- Na2NH5 (space group Cm, #8): r2SCAN+rVV10 vacuum potential step across an isolated monolayer 1.67 eV
- NbS2Br2 (space group C2/m, #12): r2SCAN+rVV10 vacuum potential step across an isolated monolayer 0.00 eV
- HSi2O3Cl (space group P1, #1): optB86b-vdW vacuum potential step across an isolated monolayer 0.80 eV
- calcium iodide CaI2 (space group P-3m1, #164): vdW-DF3-opt2 vacuum potential step across an isolated monolayer 0.00 eV
- SnHPO3 (space group Cc, #9): r2SCAN+rVV10 vacuum potential step across an isolated monolayer 0.00 eV
- GeS2 (space group P42/nmc, #137): r2SCAN+D4 vacuum potential step across an isolated monolayer 0.00 eV
- LiNH3Br (space group P21/m, #11): r2SCAN+rVV10 vacuum potential step across an isolated monolayer 0.00 eV
- strontium tin fluoride SrSnF4 (space group P4/nmm, #129): r2SCAN+rVV10 vacuum potential step across an isolated monolayer 0.00 eV
- Tl2OHCl (space group P21/m, #11): r2SCAN+rVV10 vacuum potential step across an isolated monolayer 0.00 eV
- I-phase MoCu2S4: r2SCAN+rVV10 vacuum potential step across an isolated monolayer 0.00 eV
- 2H-MoTe2 (space group P63/mmc, #194): r2SCAN+D4 vacuum potential step across an isolated monolayer 0.00 eV